Simulation summary

terbium palladium aluminum germanide (Tb₂PdAl₄Ge₂) (space group I4/mmm, tetragonal), (116) slab; r2SCAN; work function φ 4.0 eV
nickel silicide (Ni₅Si₂) (space group Cccm, orthorhombic), (021) slab, spin-unpolarized; r2SCAN; work function φ 4.9 eV
SrYPd₂ intermetallic (space group P2₁/m, monoclinic), (101) slab; r2SCAN+rVV10; work function φ 3.0 eV
niobium nickel silicide (NbNiSi) (space group Pnma, orthorhombic), (210) slab, spin-unpolarized; r2SCAN+rVV10; work function φ 4.7 eV
Br₄LiTe(010) slab (space group Cccm, orthorhombic); r2SCAN+rVV10; work function φ 5.5 eV
ScMg₂ intermetallic (space group Cmcm, orthorhombic), (001) slab; r2SCAN; work function φ 3.8 eV
nickel boride (Ni₂₃B₆) (space group Fm3̄m, cubic), (111) slab; r2SCAN; work function φ 4.9 eV
CGaMo₂ MAX phase(101̄0) slab (space group P6₃/mmc, hexagonal); r2SCAN; work function φ 4.2 eV
CuAl2-type NiTa₂(103) slab, spin-unpolarized; r2SCAN; work function φ 4.2 eV
V5GeSi2 (space group I4/mcm), (100) surface; PBEsol; work function φ 4.2 eV
zirconium germanide (Zr₃Ge₂) (space group P4/mbm, tetragonal), (211) slab; r2SCAN; work function φ 3.7 eV
Ca₂Cu₂Ag intermetallic (space group Cmmm, orthorhombic), (061) slab; r2SCAN; work function φ 3.0 eV